DFT results

Task: estimate the r2SCAN with HSE06 band edges result for Y5Ge3 on ZnO(000-1) (remark: this method failed its lab check).
Answer: Schottky barrier Φ_n 0.13 eV and Schottky barrier Φ_p 2.37 eV

Task: estimate the r2SCAN with hybrid band edges result for amorphous TbO0.91N0.39/GaAs (remark: a learned potential made the glass; this method failed its lab check; 4f levels left out).
Answer: conduction band discontinuity (barrier for electrons) 1.064 eV and valence band discontinuity (barrier for holes) 0.901 eV

Task: estimate the r2SCAN with HSE06 band edges result for 6H-SiC(0001) contacted by NbGe2 (remark: this method failed its lab check).
Answer: Schottky barrier Φ_n 1.06 eV and Schottky barrier Φ_p 1.85 eV

Task: estimate the r2SCAN+rVV10 with HSE06 band edges result for a fcc Pt(100)/tetragonal ZnP2(001) stack (remark: this method failed a lab check: a barrier's change between two metals on one substrate).
Answer: Schottky barrier Φ_n 0.96 eV and Schottky barrier Φ_p 1.17 eV

Q: What does r2SCAN with HSE06 band edges give for PtSi on Si(001), with segregated Te (remark: this method failed its lab check)?
A: The Schottky barrier Φ_n is 0.44 eV and the Schottky barrier Φ_p is 0.68 eV.

Task: estimate the r2SCAN with HSE06 band edges result for PdCu3 on diamond(110) (remark: this method failed its lab check).
Answer: Schottky barrier Φ_n 4.05 eV and Schottky barrier Φ_p 1.25 eV

Task: estimate the r2SCAN with HSE06 band edges result for SiGe(100) contacted by ScAu (remark: this method failed its lab check).
Answer: Schottky barrier Φ_n 0.21 eV and Schottky barrier Φ_p 0.82 eV

Task: estimate the r2SCAN with hybrid band edges result for amorphous Al0.6La0.4O1.5 on Ge (remark: a learned potential made the glass; this method failed its lab check).
Answer: conduction band discontinuity (barrier for electrons) 2.874 eV and valence band discontinuity (barrier for holes) 2.834 eV

Q: What does r2SCAN+rVV10 with HSE06 band edges give for a tetragonal TiSb2(110)/rhombohedral InF3(11-20) stack (remark: this method failed a lab check: a barrier's change between two metals on one substrate)?
A: The Schottky barrier Φ_n is 0.13 eV and the Schottky barrier Φ_p is 6.31 eV.

Q: What does r2SCAN with HSE06 band edges give for SiGe(100) contacted by Nb5Si3?
A: The Schottky barrier Φ_n is 0.47 eV and the Schottky barrier Φ_p is 0.57 eV.

Q: What does r2SCAN with HSE06 band edges give for ZrIr3 on GaAs(001) (remark: this method failed its lab check)?
A: The Schottky barrier Φ_n is 0.25 eV and the Schottky barrier Φ_p is 0.97 eV.

Task: estimate the r2SCAN with HSE06 band edges result for LaCu2 on c-BN(001) (remark: this method failed its lab check).
Answer: Schottky barrier Φ_n 2.85 eV and Schottky barrier Φ_p 2.93 eV